First-principles data

According to rev-vdW-DF2, TiI4* + SiCl3* → TiI3* + SiCl3I* on Si-terminated C49-phase TiSi2(021), indexed in the a < c < b setting (remark: the surface itself rearranges; the barrier may be too low, as DFT didn't follow the whole path) has a magnitude of the transition state's imaginary frequency (rigid slab) of 38 cm-1 and a net Bader charge on the adsorbate in the transition state of -0.34 e.